Computed values

intermetallic NiIn4 (Im-3m); MS-B86bl; formation energy -0.03 eV atom⁻¹
NbV2S5Se (P3m1); r2SCAN+rVV10; ρ 4.297 g/cm^3; mean nearest-neighbor separation 2.415 Å; lattice parameter along the a axis 3.328 Å; c-axis length 17.49 Å; average distance from the V site to its 6 nearest neighbors 2.373 Å